DFT results

PET-MAD-S 1.6 (machine-learned potential) run on CuTiZr2 [P42/mmc] finished: elastic constant C44 = 37.53 GPa, Poisson's ratio (Voigt–Reuss–Hill average) = 0.311, aggregate compressional wave velocity V_P = 5.008 km/s, transverse acoustic velocity v_T in polycrystalline form = 2.622 km/s, Debye characteristic temperature from elastic data = 330.0 K
PET-MAD-S 1.6 (machine-learned potential) run on CdCsSb [P4/nmm] finished: elastic constant C44 = 8.05 GPa, Poisson's ratio (Voigt–Reuss–Hill average) = 0.260, aggregate compressional wave velocity V_P = 2.484 km/s, transverse acoustic velocity v_T in polycrystalline form = 1.415 km/s, Debye characteristic temperature from elastic data = 140.8 K
PET-OMAD-S (machine-learned potential) run on MoN4Ta3 [P-6m2] finished: elastic constant C44 = 183.0 GPa, Poisson's ratio (Voigt–Reuss–Hill average) = 0.254, aggregate compressional wave velocity V_P = 6.485 km/s, transverse acoustic velocity v_T in polycrystalline form = 3.722 km/s, Debye characteristic temperature from elastic data = 563.0 K
PBEsol run on HfLiPbRh [F-43m] finished: elastic constant C44 = 80.54 GPa, Poisson's ratio (Voigt–Reuss–Hill average) = 0.303, aggregate compressional wave velocity V_P = 4.139 km/s, transverse acoustic velocity v_T in polycrystalline form = 2.200 km/s, Debye characteristic temperature from elastic data = 285.7 K
PET-MAD-S 1.6 (machine-learned potential) run on CaMgSe2 [R-3m] finished: elastic constant C44 = 40.62 GPa, Poisson's ratio (Voigt–Reuss–Hill average) = 0.233, aggregate compressional wave velocity V_P = 5.210 km/s, transverse acoustic velocity v_T in polycrystalline form = 3.074 km/s, Debye characteristic temperature from elastic data = 355.3 K
PBEsol run on Ca2Ir [Fm-3m] finished: elastic constant C44 = 12.98 GPa, Poisson's ratio (Voigt–Reuss–Hill average) = 0.322, aggregate compressional wave velocity V_P = 3.714 km/s, transverse acoustic velocity v_T in polycrystalline form = 1.903 km/s, Debye characteristic temperature from elastic data = 214.4 K
PET-OMAD-S (machine-learned potential) run on Al3N2P [I-4m2] finished: elastic constant C44 = 92.99 GPa, Poisson's ratio (Voigt–Reuss–Hill average) = 0.297, empirically estimated Vickers hardness = 10.17 GPa, aggregate compressional wave velocity V_P = 8.915 km/s, transverse acoustic velocity v_T in polycrystalline form = 4.793 km/s, Debye characteristic temperature from elastic data = 674.0 K
PET-OMAD-S (machine-learned potential) run on ordered In0.4Al0.6P0.6As0.4 [R3m] finished: elastic constant C44 = 28.56 GPa, Poisson's ratio (Voigt–Reuss–Hill average) = 0.293, empirically estimated Vickers hardness = 5.014 GPa, aggregate compressional wave velocity V_P = 5.365 km/s, transverse acoustic velocity v_T in polycrystalline form = 2.904 km/s, Debye characteristic temperature from elastic data = 337.6 K